First-principles data

| Compound | Case | Theory | Remark | Core-level Si 2p binding-energy shift (relative to the mean line inside the Si) [eV] |
|---|---|---|---|---|
| SiO2/Si(110) interface | Si atom (bonded to 4 O at 1.60 to 1.63 Å; 5.1 Å into the amorphous SiO2 from the interface) in a stack | HSE06 ΔSCF | atoms' shifts narrowly missed their lab check; one small model of the interface; the frozen core made Si's shifts 12% too large in test molecules; includes this model's interface dipole | 4.06 |